crystal, symmetry, theory, highest polar longitudinal optical phonon frequency [cm⁻¹]
Y2CrVO8, "F222, No. 22", r²SCAN+U and HSE06, 963
Ba2Fe(BO3)2, "P-1, No. 2", r²SCAN+U and HSE06, 1348